compound  symmetry  system  theory  remark  substitutional energy [eV]
ScSe  #194  sulfur dopant on a selenium site (site 1 of 2), 1 of 16 replaced  mBEEF  doubtful: it includes the strain energy of another functional's geometry  -0.8